Simulation summary

Formula  System  Method  Remark  Result
H diffusion along the Σ9 (114)[1-10] symmetric tilt grain boundary in fcc Ir  -  r²SCAN  this method missed its lab check  migration barrier of the interstitial H (along [1-10]) 0.12 eV; migration barrier of the interstitial H (along [22-1]) 1.03 eV
grain boundary diffusion of H along the Σ3(111)[11̄0] symmetric tilt boundary of fcc Cu  -  r²SCAN  this method missed its lab check  migration barrier of the interstitial H (along [1-10]) 0.36 eV; migration barrier of the interstitial H (along [11-2]) 0.36 eV
H diffusion along the coincidence interface of W(001) with TiN(001)  matched at 8:9 surface cells, rotated by 45°, TiN strained by -0.2% and -0.2%  RPBE  the same calculation in r2SCAN missed its lab check; an idealized interface  migration barrier of the interstitial H (along [010]) 0.49 eV; migration barrier of the interstitial H (along [-100]) 0.49 eV